Calculated properties

## CdZnSbAs (space group P212121), (111) surface
r2SCAN meta-GGA results
surface energy: 0.47 J/m²

## ordered Cd0.5Zn0.5Sb2 (space group F222, orthorhombic), carriers: holes, per-atom: 0.1
r2SCAN meta-GGA results
superconducting temperature with 0.1 holes per atom in r2SCAN: 5.5 K
superconducting temperature by anisotropic theory with 0.1 holes per atom in r2SCAN: 5.7 K
electron-phonon coupling λ with 0.1 holes per atom in r2SCAN: 0.96
logarithmic mean energy of the phonons that couple with 0.1 holes per atom in r2SCAN: 7.5 meV

## Cu13Al2SnS16 (space group I-42m, tetragonal)
OFR2 results
calculated band gap: 0.00 eV

## Si19As6H6F4 (space group P3)
r2SCAN meta-GGA results
static dielectric constant: 7.7

## Li2ScTiB6 (space group P-6m2, hexagonal)
isotropic Eliashberg theory in r2SCAN results
superconducting temperature by isotropic Eliashberg theory in r2SCAN: 2.4 K

## MgZrTi2N4 (space group P4/mmm, tetragonal)
r2SCAN meta-GGA results
shear modulus: 191 GPa
Young's modulus: 458 GPa

## SiC2 (space group R-3m)
HSE06 hybrid DFT results
calculated least direct gap: 2.07 eV

## LiVO3 (space group Cc, monoclinic)
r2SCAN meta-GGA results
net magnetic moment: 0.00 μB per atom

## MgSnN2 (space group P4/m, tetragonal)
HSE06 hybrid DFT results
volume: 16.3 Å³ per atom

## Ca3(BO3)2 (space group R-3c, rhombohedral)
r2SCAN meta-GGA results
mean linear thermal expansion at 300 K in the full quasi-harmonic approximation by r2SCAN: 17.8 10⁻⁶/K
share of the positive part of the expansion at 300 K that modes with a negative Grüneisen parameter cancel, by r2SCAN: 0.00 %
mismatch between 17 × 10⁻⁶/K and the mean linear thermal expansion at 300 K by r2SCAN: 1.0 10⁻⁶/K

## NaBaGa3N4 (space group P2/m)
r2SCAN meta-GGA results
formation energy: -0.52 eV per atom

## Hf2O(11-21) (space group P-31m, trigonal)
DFT (PBEsol) results
surface energy: 1.88 J/m²

## Fe7Ge (space group Im-3m, cubic)
r2SCAN meta-GGA results
volume: 11.9 Å³ per atom

## BaSrPbSi3O9 (space group P-1)
r2SCAN meta-GGA results
bulk modulus: 60 GPa

## Ta16CuGa7C4 (space group R3m)
r2SCAN, intrinsic part, bands filled at 300 K results
spin Hall conductivity in r2SCAN: -1067 ħ/e S/cm
spin Hall conductivity in r2SCAN with the spin along its own flow: 87 ħ/e S/cm

## MoBSe3 (space group P-3m1, trigonal)
r2SCAN+rVV10 results
shear modulus: 36 GPa
Young's modulus: 87 GPa